Computed values

crystal, symmetry, theory, result
In₂N₄ScY, "C2/m, monoclinic", DFT (PBEsol), Voigt–Reuss–Hill shear modulus 96.07 GPa; E_VRH 244.9 GPa; ν_VRH 0.275; longitudinal wave velocity of the polycrystalline aggregate 6.699 km s⁻¹; transverse elastic wave velocity in the polycrystal 3.733 km s⁻¹
Cu₄MgS₃Te₂, "R3m, rhombohedral", MACE-MPA-0 (machine-learned potential), B0 56 GPa